First-principles data

DFT-r2SCAN run on Sc3Hf2Ge3 in P63/mcm finished: V/N = 19.7 Å3/atom
DFT-r2SCAN run on Ga(OH)2Cl in P21/c finished: V/N = 11.4 Å3/atom
DFT-r2SCAN run on Hf5Ga3 in P63/mcm finished: maximum magnetic moment on an individual atom = 0.16 μ_B, J_s = 0.06 T, magnitude of the spin polarization at the Fermi level = 0.00 %, E(lowest non-FM order) − E(FM) = 5 meV per magnetic atom
DFT-HSE06 run on Be(HCO3)2 in C2221 finished: computed band gap = 7.93 eV
DFT-r2SCAN run on Ga8Al7Ge2SiAs14 in Cm finished: formation energy = -0.43 eV per atom
DFT-r2SCAN run on Ga32As7P24Cl(110) surface in P-43m finished: E_surf = 0.73 J/m^2
DFT-r2SCAN run on Lu5Sc5Ir8Si20 in Amm2 finished: B_0 = 150 GPa
r2SCAN+rVV10 run on CsAgF4 in Cmc21 finished: formation energy = -1.92 eV per atom